| formula | space group | theory | S-wave velocity of the polycrystalline material [km s⁻¹] | elastic Debye temperature θD [K] |
|---|---|---|---|---|
| Ca2CdAsSb | Cmc21, #36 | DFT (PBEsol) | 2.294 | 253.2 |
| Hf5ZrAlAs2 | Amm2, #38 | DFT (r2SCAN) | 2.580 | 316.9 |
| KNaCu2S2 | Imm2 | PET-MAD-S 1.6+D3(BJ) (machine-learned potential) | 2.849 | 351.1 |
| Ru2PN3 | Pm, #6 | MACE-MPA-0 (machine-learned potential) | 2.168 | 330.0 |
| BaSr2Cu3As3 | R32, #155 | PET-MAD-S 1.6 (machine-learned potential) | 2.518 | 290.3 |
| YGaCu2O4 | Imm2, #44 | SevenNet-l3i5 (machine-learned potential) | 2.759 | 388.5 |
| Y2ScC | C2/c, #15 | DFT (r2SCAN) | 2.852 | 328.8 |
| HfZr7Au8In4 | Amm2 | MACE-MPA-0 (machine-learned potential) | 1.884 | 229.3 |
| La2Co2GeSi | P4mm | DFT (r2SCAN) | 2.155 | 260.7 |
| SrMnNiAs2 | I-4m2, #119 | DFT (PBEsol) | 2.162 | 272.5 |
| Ta5VFeIr | Pmm2, #25 | DFT (r2SCAN) | 2.737 | 360.8 |
| Ti12Hf3In | Imm2, #44 | PET-OMat-S (machine-learned potential) | 2.137 | 270.1 |
| LaYSc2Zn2In2 | P-4m2 | HISS | 2.397 | 275.0 |
| Ta8Cd2C4AsP | Imm2, #44 | PET-MAD-S 1.6 (machine-learned potential) | 2.610 | 352.6 |
| TaNbMnRu3 | I4/mmm, #139 | MACE-MPA-0 (machine-learned potential) | 2.474 | 333.2 |
| HfZrFe2Cu | Cc, #9 | PET-OMat-S (machine-learned potential) | 2.123 | 285.6 |